Computed values

Task: estimate the VASP (PBEsol, Makov-Payne) result for threefold vacancy beside two Sn in polar HfO2 at Δμ(O) = −3 eV.
Answer: thermal ionization energy of the first trapped electron 2.64 eV, optical ionization energy of the first trapped electron 3.83 eV and binding energy 0.423 eV